Within r2SCAN meta-GGA, NbCo₂B [P2₁/c, No. 14] is found to have a normalized volume derivative of the magnetic moment, (V/M)(dM/dV) of 3.50 and a bulk modulus B of 240 GPa.

Ni₅Ag₃ [Cmmm, No. 65] was studied in r2SCAN meta-GGA, where its normalized volume derivative of the magnetic moment, (V/M)(dM/dV) equals 1.11 and its bulk modulus B equals 160 GPa.

Within r2SCAN meta-GGA, La4Cu2N [C2/m] is found to have a normalized volume derivative of the magnetic moment, (V/M)(dM/dV) of 1.58 and a bulk modulus B of 52.3 GPa.

Ti₄VRu₃ [Pmmm, No. 47] was studied in r2SCAN meta-GGA, where its normalized volume derivative of the magnetic moment, (V/M)(dM/dV) equals 1.64 and its bulk modulus B equals 194 GPa.

NbMnSi [Pnma, No. 62] was studied in r2SCAN meta-GGA, where its normalized volume derivative of the magnetic moment, (V/M)(dM/dV) equals 1.93 and its bulk modulus B equals 184 GPa.

Within r2SCAN meta-GGA, CePdGa [Pnma] is found to have a normalized volume derivative of the magnetic moment, (V/M)(dM/dV) of 0.46 and a bulk modulus B of 84.1 GPa.

Dy2FeGa8 [P4/mmm] was studied in r2SCAN meta-GGA (remark: 4f moments left out), where its normalized volume derivative of the magnetic moment, (V/M)(dM/dV) equals 1.65 and its bulk modulus B equals 80.5 GPa.

Ti2FeCu [P4/mmm] was studied in r2SCAN meta-GGA, where its normalized volume derivative of the magnetic moment, (V/M)(dM/dV) equals 2.16 and its bulk modulus B equals 138 GPa.

Within r2SCAN meta-GGA, Cr3GeC [Cmcm] is found to have a normalized volume derivative of the magnetic moment, (V/M)(dM/dV) of 1.79 and a bulk modulus B of 140 GPa.

Within r2SCAN meta-GGA, CrMnRh₄Ga₂ [P4/mmm, No. 123] is found to have a normalized volume derivative of the magnetic moment, (V/M)(dM/dV) of 0.55 and a bulk modulus B of 203 GPa.

CoZn2Al6 [P-62m] was studied in r2SCAN meta-GGA, where its normalized volume derivative of the magnetic moment, (V/M)(dM/dV) equals 0.30 and its bulk modulus B equals 94.6 GPa.

Within r2SCAN meta-GGA, ScRu3Al2 [Cmmm] is found to have a normalized volume derivative of the magnetic moment, (V/M)(dM/dV) of 14.6 and a bulk modulus B of 185 GPa.

VMn₃Ru₄ [Pmmm, No. 47] was studied in r2SCAN meta-GGA, where its normalized volume derivative of the magnetic moment, (V/M)(dM/dV) equals 0.89 and its bulk modulus B equals 216 GPa.

Within r2SCAN meta-GGA, post-spinel NaRu₂O₄ is found to have a normalized volume derivative of the magnetic moment, (V/M)(dM/dV) of 0.55 and a bulk modulus B of 174 GPa.

Within r2SCAN meta-GGA, PdCrTe₃ [R-3, No. 148] is found to have a normalized volume derivative of the magnetic moment, (V/M)(dM/dV) of 0.88 and a bulk modulus B of 63.2 GPa.

MnNi₆Ga₅ [Cmmm, No. 65] was studied in r2SCAN meta-GGA, where its normalized volume derivative of the magnetic moment, (V/M)(dM/dV) equals 0.38 and its bulk modulus B equals 171 GPa.